| formula | symmetry | theory | remark | highest Γ-point phonon frequency [1/cm] |
|---|---|---|---|---|
| ordered Cd0.5Zn0.5S0.75Se0.25 | No. 6 | PET-OMat-S (machine-learned potential) | without LO-TO splitting | 295 |